With GGA-PBEsol, we obtain for MnAlB (No. 65) (on the lattice of MnGaB) a density of states within about 0.2 eV of the Fermi energy of 0.494 states/eV per atom.
With r²SCAN, we obtain for CaOsCoC2 (I-4m2) a density of states within about 0.2 eV of the Fermi energy of 0.429 states/eV per atom, a modulus of rigidity (Hill average) of 44.09 GPa, a Hill-averaged Young's modulus of 119.0 GPa, a C11 of 274.0 GPa, a C12 of 142.8 GPa and a C13 of 58.28 GPa.
With HSE06, we obtain for Pd$_6$AuAl$_2$ (No. 69) a density of states within about 0.2 eV of the Fermi energy of 0.276 states/eV per atom.
With optPBE-vdW, we obtain for Zr$_2$TaMn$_3$ (No. 123) (+1.6% uniaxial strain along [001], other dimensions held) a density of states within about 0.2 eV of the Fermi energy of 0.984 states/eV per atom and a maximum spin magnetic moment on a single atom of 0.716 μ_B.
Calculations on LuCu2Si (Cmcm) (+1% biaxial strain in the (100) plane) with TM yield a density of states within about 0.2 eV of the Fermi energy of 0.395 states/eV per atom.
With r²SCAN+rVV10, we obtain for CrNi$_5$ (No. 65) a density of states within about 0.2 eV of the Fermi energy of 1.023 states/eV per atom, a spin polarization ratio near the Fermi energy of 1.84 % and a maximum spin magnetic moment on a single atom of 2.343 μ_B.
Calculations on InAl$_4$N$_2$As$_3$ (No. 160) with revTPSS yield a density of states within about 0.2 eV of the Fermi energy of 0.097 states/eV per atom.
With GGA-PBEsol, we obtain for Lu3GaO (Pm-3m) a density of states within about 0.2 eV of the Fermi energy of 0.570 states/eV per atom, a modulus of rigidity (Hill average) of 52.07 GPa, a Hill-averaged Young's modulus of 133.3 GPa, a C11 of 189.7 GPa, a C12 of 57.04 GPa and a C44 of 44.26 GPa.
Calculations on TiNi$_2$Ga (No. 123) (+1.6% biaxial strain in the (001) plane) with LDA yield a density of states within about 0.2 eV of the Fermi energy of 0.856 states/eV per atom and an average v$_F$ of 2.318 10⁵ m/s.
Calculations on Ti$_5$Rh (No. 12) (+3.38% shear strain between [001] and [010]) with r²SCAN yield a density of states within about 0.2 eV of the Fermi energy of 1.327 states/eV per atom, a strain-induced change in total energy of 3.813 meV/atom and a shear stress τ of 2.260 GPa.
Calculations on Lu3Co2Zn (P4/mmm) with LDA+U yield a density of states within about 0.2 eV of the Fermi energy of 0.691 states/eV per atom and a maximum spin magnetic moment on a single atom of 0.003 μ_B.
With r²SCAN, we obtain for L12 Fe3Ga (Pm-3m) (+1.5% uniaxial strain along [111], other dimensions held) a density of states within about 0.2 eV of the Fermi energy of 0.425 states/eV per atom, an average v$_F$ of 3.560 10⁵ m/s, a spin polarization ratio near the Fermi energy of -35.79 %, a maximum spin magnetic moment on a single atom of 2.594 μ_B, a strain-induced change in total energy of 2.409 meV/atom and a stress along the uniaxial loading direction (positive for tension) of 4.745 GPa. Measurements on unstrained Fe3Ga (Fm-3m) find an ordered moment of 1.5 μB (for Fe, 298 K, site A).
With SCAN, we obtain for TiW$_2$Al$_6$ (No. 21) (at 3 GPa) a density of states within about 0.2 eV of the Fermi energy of 0.759 states/eV per atom.
Calculations on Ta$_5$Nb$_3$ (No. 123) (+1.5% biaxial strain in the (001) plane) with SOGGA yield a density of states within about 0.2 eV of the Fermi energy of 1.442 states/eV per atom and an average in-plane normal stress (+ tensile, − compressive) of 4.265 GPa.
With HSE06, we obtain for UReB$_3$ (No. 194) (+2.4% uniaxial strain along [11-20]) (remark: doubtful: the average over energy may be far from the value at the Fermi level itself, and can even change the other way) a density of states within about 0.2 eV of the Fermi energy of 0.293 states/eV per atom.
With HISS+SOC, we obtain for Bi2Te3-type indium(III) telluride (at 1 GPa) a density of states within about 0.2 eV of the Fermi energy of 0.178 states/eV per atom.